Simulation summary

Mg₁₆Cr₇N₂₄Se (Pm)
functional: r2SCAN
volume: 12 Å³ per atom

CeHCl₂ (P6₃/mmc)
functional: r2SCAN+rVV10
volume: 22 Å³ per atom

HfMoSb4 (Cm)
functional: r2SCAN
volume: 23 Å³ per atom

Y₇Mn₈SbTe₈O₄₈ (P1̄)
functional: HSE06
volume: 12 Å³ per atom

BaPt₂Zn₉ (I4₁/amd)
functional: r2SCAN
volume: 17 Å³ per atom

TmBiO3 (Ibca)
functional: r2SCAN
volume: 16 Å³ per atom

InNbO3 (R-3)
functional: r2SCAN+rVV10
volume: 17 Å³ per atom

MnGa₂ (P4/mmm)
functional: PBEsol
volume: 15 Å³ per atom